With PBEsol on HSE06 geometries, we obtain for an Al-on-Hf substitution in HfO2 (Pca21, No. 29) (charge 0, spin 1/2, about C1 symmetry, nucleus: Hf with 7 O at 2.01 to 2.44 Å, 2.44 Å from the atom with the most spin) (remark: a lower, rearranged state exists; the electron may be partly the host's own) an atomic spin population (Voronoi partitioning) of -0.006 electrons. Calculations on Al migration by the interstitial mechanism in zinc-blende InP (F-43m) (path: the lowest for long-range travel, charge +3) with GGA-PBEsol (remark: the same calculation in r2SCAN missed its lab check) yield a lowest principal component of the activation elastic dipole tensor, transition state minus the orientation average of the ground state (positive if the crystal expands) of -5.2 eV, a middle principal value of the elastic dipole difference between the transition state and the orientational average of the ground state, positive for expansion of -3.4 eV and a largest principal value of the saddle-point elastic dipole tensor relative to the orientationally averaged ground-state dipole tensor (positive for lattice expansion) of -0.8 eV. With r²SCAN, we obtain for an O vacancy (charge +1; the missing O was bonded to 2 In, 1 Ga and 1 Zn; nearest metals Ga at 1.7 Å, In at 2.4 Å, Zn at 2.6 Å, In at 2.8 Å and Zn at 3.2 Å) in InGaZnO4 in the amorphous state (remark: not checked against measurements; a learned potential made the glass; this form is never the stable one in HSE06) an rms EPR linewidth ΔB_rms (whole pattern, In, Ga and H hyperfine structure) of 82.7 mT, a standard deviation of the full EPR spectrum due to In, Ga and H hyperfine splittings excluding the largest-contributing nucleus of 53.3 mT and a spin delocalization (participation ratio, fraction of the ~170-atom cell) of 0.048. With PBEsol on rescaled r2SCAN geometries, we obtain for an isolated 0.81 nm thick (110) slab of NiAl (Pm-3m, No. 221) (4 atomic layers, 300 K, current along [1-10]) (remark: not checked against measurements) a G_ball/W of 11.3 G₀/nm, a ballistic conductance per unit area of 1.08 ×10¹⁵ S/m², a ballistic conductance per unit area normalised by its bulk value of 1.05 and a fraction of bulk conductivity at the same constant scattering time of 0.917.